First-principles data

[r2SCAN+SOC] (101)-oriented Zr4CoGa surface (No. 124), 4.1 Å film: theoretical E_g = 0.00 eV
[PBEsol] LuTaO4 (C2/m) (remark: without LO-TO splitting): highest phonon wavenumber at q = 0 (without LO–TO splitting) = 856 cm-1
[optB88-vdW] MgLaRhGe2 (I-4m2), Sr substituting for La, 1 in 5 (remark: doubtful: it includes the strain energy of another functional's geometry): energy of substitution = 0.67 eV
[AM05] HfRhGe (No. 157): mean density of states in a window of roughly ±0.4 eV centred on E_F = 0.581 states/eV per atom
[r2SCAN] HgAlGa3Sb4Te (No. 6): hole conductivity effective mass (directional harmonic mean) = 0.076 m_0, HgGa4Sb4Te–HgAl4Sb4Te mixing energy (R3m endmembers as reference) = -0.811 meV per atom
[PBEsol] Fe2Co2Al (R-3m): magnetic moment per atom = 1.49 μB per atom
[r2SCAN] W2Mo3 (No. 139): mean density of states in a window of roughly ±0.2 eV centred on E_F = 0.494 states/eV per atom
[rev-vdW-DF2] CaPd2Sn (No. 194): mean density of states in a window of roughly ±0.4 eV centred on E_F = 0.507 states/eV per atom
[vdW-DF2] Ag3CuI4 (No. 121), neutral vacancy on the silver sublattice (site 2 of 2), 32-atom cell, from the pure elements: ΔE_f = 0.42 eV
[HSE06] (11-20)-oriented MgLuAlO4 surface (No. 160), 8.4 Å film: theoretical smallest direct gap = 4.834 eV
[r2SCAN+D3(BJ)-ATM] (100)-oriented CsKPdH4 surface (No. 119), 12.1 Å film: theoretical smallest direct gap = 3.009 eV
[r2SCAN] MgZn2Cd2HgTe6 (Cm): ΔH_f = -0.56 eV atom⁻¹
[r2SCAN+rVV10] (110)-oriented Nb4VMn5 surface (No. 123), 8.5 Å film (remark: doubtful): magnetic moment per atom = 0.54 μB per atom
[r2SCAN] ZrNiAuAl, (10-10) film, about 11 Å thick, with Zn for the outermost Au: electron work function = 3.64 eV
[WC] (110)-oriented CsBr2 surface (No. 139), 13.8 Å film: ionization energy = 5.41 eV
[r2SCAN+rVV10] LiTaCoGa (No. 216): hole conductivity effective mass (directional harmonic mean) = 0.487 m_0
[r2SCAN+rVV10] Mg14NiSn (No. 38), neutral vacancy on the magnesium sublattice (site 2 of 7), 32-atom cell: mean density of states in a window of roughly ±0.4 eV centred on E_F = 0.373 states/eV per atom
[HSE06] (100)-oriented BaPdInSn2 surface (No. 107), 7.3 Å film: electron work function = 3.67 eV
[PBEsol] (110)-oriented monoclinic fergusonite lutetium niobate surface, 14.0 Å film: electron affinity = 2.21 eV
[PBEsol] HfMnAu4 (P4/mmm), (110) surface, 9.8 Å film: theoretical E_g = 0.00 eV
[N12-SX] Ga3Al2P2Sb3 (Cm), (010) surface, 8.3 Å film: theoretical E_g = 1.46 eV
[r2SCAN] (11-20)-oriented Ca2SF2 surface (No. 164), 9.7 Å film: average nearest-neighbor distance = 2.381 Å, film thickness measured between the outermost atomic centers = 8.054 Å, minimum atomic pair distance r_min = 2.243 Å
[PBEsol] Ti2NbMn3 (No. 123), neutral vacancy on the titanium sublattice, 24-atom cell: mean density of states in a window of roughly ±0.4 eV centred on E_F = 1.031 states/eV per atom, spin polarisation near the Fermi level = -33.22 %, total spin moment per cell = 8.097 Bohr magnetons, largest atomic spin magnetic moment = 1.409 Bohr magnetons
[MS0] Mg2InAl3O8 (C2/m), Si substituting for Al (4-fold site), 1 in 6 (remark: doubtful: it includes the strain energy of another functional's geometry): energy of substitution = 3.83 eV